Simulation summary

## argon–tin neutral-atom pair in isolation, lowest-energy electronic solution found
scalar-relativistic r2SCAN results
E(HOMO) at a distance of 0.25 Å: -3.41 eV
E(HOMO) at a distance of 0.3 Å: -3.15 eV
E(HOMO) at a distance of 0.35 Å: -5.00 eV
E(HOMO) at a distance of 0.4 Å: -1.69 eV
E(HOMO) at a distance of 0.45 Å: -2.10 eV
E(HOMO) at a distance of 0.5 Å: -3.17 eV

## hydroxylated ZnO (wurtzite) (0001), 5.6 bridging OH/nm^2, reaction O-H* + ZnMe2 → O-ZnMe* + CH4 (first ligand exchange), 1.08 nm² simulation cell
r2SCAN+rVV10 results
remark: the polar slab has an unscreened field; the saddle covers only a later part of the step
TS distance between the H and C atoms that become bonded: 1.40 Å
TS distance between the Zn and O atoms that become bonded: 1.89 Å
R(O-H) in the transition-state geometry, bond broken: 1.25 Å
R(Zn-C) in the transition-state geometry, bond broken: 3.70 Å
lower bound on ν_imag at the transition state: 1161 cm^-1

## C (Fd-3m), Ge on C's site next to a vacancy of C, net spin 1 μB at charge +1 and 2 μB at charge 0
HSE06 results
total mass-weighted distortion ΔQ (+1/0): 0.20 amu^½ Å
maximum atomic displacement between charge states +1 and 0: 0.02 Å

## gaseous NbO(OMe)2⁺, singlet, cation of: dimethoxooxoniobium
ωB97X-D3(BJ) results
Nb Hirshfeld charge: 1.32 e
Hirshfeld charge on the terminal O atom bonded to the central Nb: -0.31 e
Hirshfeld q(OMe) per ligand: 0.00 e

## Ag at the coincidence interface of Ru(0001) with β-Si3N4(0001), substituting on the most compressed Ru site, one solute atom per 1.58 nm², matched at 25:3 surface cells, rotated by 30°, Si3N4 strained by 2.6% and 2.6%
r2SCAN results
remark: not checked against measurements; an idealized interface, with no sites tried inside the Si3N4
ΔE_seg (bulk Ru substitutional reference, negative = exothermic segregation): -0.13 eV

## amorphous SiO2 with 4.1×10¹⁴ OH/cm², reaction O-H* + Mo(PhEt)2 → O-Mo(PhEt)(PhEt·H)* (Mo(PhEt)2 = bis(ethylbenzene)molybdenum) at a full inhibitor layer of butylphosphonic acid (bound by BuPO3H2 + OH* → PC4H10O3* + H2O; 3.4 per nm²), less one molecule per cell,, 10 Pa gas pressure, 1.45 nm² cell
transition-state theory on optB88-vdW//r2SCAN+rVV10 results
remark: not checked against measurements; a spectator ligand has slipped on or left its metal; an unconfirmed saddle; one patch of a glass that a learned potential made; the slab has a lower form; with estimated vibrations
log10 of the net rate per site in s⁻¹ at 150 °C, ignoring competing reactions: -21.7
log10 of the net rate per site in s⁻¹ at 250 °C, ignoring competing reactions: -17.6
log10 of the net rate per site in s⁻¹ at 350 °C, ignoring competing reactions: -15.1

## dissociation of adsorbed NH into adsorbed H and N on NH-covered Ir(111) (precoverage 5.8 nm⁻²), periodic surface cell of 1.03 square nanometres
harmonic transition-state theory on rev-vdW-DF2 results
remark: this method missed its lab check on clean surfaces' barriers; the layer rearranges into a higher form than its reference, and a lower one may exist
log10(k1/s⁻¹), forward step, T = 200 °C: 4.5
log10(k1/s⁻¹), forward step, T = 300 °C: 6.0
log10(k1/s⁻¹), forward step, T = 400 °C: 7.1
log10 of the reverse rate constant in s⁻¹ at 300 °C, per site at unit coverages: 5.0

## gas-phase reaction [BH2F]2 → 2 BH2F
r2SCAN-D4//PBE0-D3(BJ) results
remark: not checked against measurements
298 K dissociation enthalpy: 84.6 kJ mol⁻¹

## reduced-density amorphous InGaZnO4 (ρ = 5.53 g cm⁻³), O atom (bonded to 5 Zn; 3.52 Å from the defect) at an O vacancy (charge 0; the missing O was bonded to 1 In, 2 Ga and 1 Zn; nearest metals Ga at 1.7 Å, Zn at 1.8 Å, In at 2.4 Å, Ga at 2.5 Å and Ga at 3.4 Å)
r2SCAN results
remark: such values missed their lab check; a learned potential made the glass
¹⁷O quadrupolar coupling constant C_Q: 2.48 MHz
electric field gradient asymmetry parameter: 0.84

## gas-phase reaction TaI5 + H2O → TaI4(OH) + HI
ωB97M-V//PBE0-D3(BJ) results
remark: not checked against measurements
molar enthalpy of reaction, Δ_rH_m, at 298 K: -21.6 kJ mol⁻¹
reaction Gibbs free energy at 298 K and 1 bar: -27 kJ mol⁻¹
reaction Gibbs free energy at 500 K and 1 bar: -32 kJ mol⁻¹
reaction Gibbs free energy at 700 K and 1 bar: -37 kJ mol⁻¹

## gaseous HBr, p = 10 Pa, p(N2) = 100 Pa
unimolecular rate theory on r2SCAN-D4//PBE0-D3(BJ) results
remark: the same calculation in ωB97M-V missed its lab check on main-group rates
log10(k_max / s⁻¹) for total one-step unimolecular decomposition at 100 °C, with k_max an upper bound: -43.0
log10(k_max / s⁻¹) for total one-step unimolecular decomposition at 200 °C, with k_max an upper bound: -32.5
log10(k_max / s⁻¹) for total one-step unimolecular decomposition at 300 °C, with k_max an upper bound: -25.7
log10(k_max / s⁻¹) for total one-step unimolecular decomposition at 400 °C, with k_max an upper bound: -20.9

## the gas-phase protolysis Al(C2H5)3 + CH3OH → Al(C2H5)2(CH3O) + C2H6
transition-state theory with Eckart tunneling on ωB97M-V//ωB97X-D3(BJ) results
remark: this method missed its lab check on rates; overstated, as the saddle lies below the reactants
log10 per-collision reaction probability (HPL, 100 °C): -2.6
log10 per-collision reaction probability (HPL, 200 °C): -3.2
log10 per-collision reaction probability (HPL, 300 °C): -3.5
log10 per-collision reaction probability (HPL, 400 °C): -3.7

## gaseous AlMe3(PH3)⁺, doublet, cation of: trimethyl(phosphine)aluminium
ωB97X-D3(BJ) results
Al Hirshfeld charge: 0.51 e
least positive Hirshfeld (stockholder) charge on one coordinated methyl group: -0.10 e
most positive Hirshfeld partial charge among the CH3 ligands: 0.26 e
Hirshfeld charge of the phosphine ligand: 0.43 e
Hirshfeld spin density on Al: 0.13
minimum Hirshfeld spin population on a single methyl ligand: 0.05

## N2H4 on the Si(100)-(2×1):Cl surface, one Cl on every dimer atom, undissociated, 0.85 molecules/nm²
r2SCAN+rVV10 results
surface distortion energy: 1.47 eV
deformation energy of the adsorbate: 0.15 eV
interaction term of the adsorption energy, with adsorbate and surface in their deformed geometries: -2.02 eV
non-local van der Waals contribution to the adsorption energy: -0.28 eV
ΔZPE of adsorption: 0.11 eV
highest harmonic wavenumber of the adsorbate: 3506 cm^-1

## a-InZnO (In:Zn = 1:5), O atom (bonded to 1 In and 3 Zn; 3.03 Å from the defect) at an O vacancy holding one H (charge -1; as H on metal; the missing O was bonded to 3 In; nearest metals In at 2.1 Å, In at 2.1 Å, In at 2.3 Å, In at 3.5 Å and Zn at 3.5 Å)
r2SCAN results
remark: not checked against measurements; a learned potential made the glass; it may ionize in a larger cell; metals trap two of the electrons, and in HSE06 such forms are almost never as stable as charge +1; without the cell's charged background, about 0.2 eV higher per unit of positive charge; with the core hole its sign may differ
O 1s XPS binding energy shift (initial-state approximation) referenced to the mean of all O sites in the defect-free film: 0.26 eV
initial-state ΔBE(O 1s) vs. the same atom without the defect: -0.19 eV

## the aqueous cleavage of the As-O bond of As(OH)2-OAs(OH)2 (a cluster model of the native oxide of a III-V compound of As) by H2O2 (keeping its O-O bond), 3 further explicit waters, etchant at 1 mol/L, direct path with no adduct
PBE0-D3(BJ)/SMD//B3LYP-D4 results
remark: this method missed its lab check
reactant-complex free energy at 25 °C, referenced to the free reactants: 12.1 kJ mol⁻¹
Gibbs energy of the transition state relative to the separated reactants (As-O forms, As-O breaks and H transfer, 25 °C): 79.5 kJ/mol
relative free energy of the product complex (PC) at 25 °C, with the sum of the isolated reactants set to zero: 21.5 kJ mol⁻¹